DFT results

gas-phase silylation Cu(iPr-amd) + SiH4 → Cu(SiH3) + HiPr-amd, HiPr-amd: N,N'-diisopropylacetamidine, iPr-amd: N,N'-diisopropylacetamidinate by ωB97X-D3(BJ) -> Cu-Si distance (new bond, first product) 2.25 Å, first-product Mayer bond order for the newly created Cu–Si bond 1.07, Hirshfeld charge q(Cu) in the first product 0.23 e, distance between the newly bonded H and N atoms in the second product 1.01 Å, Mayer's bond order for the new hydrogen-nitrogen bond in the second-listed product 0.98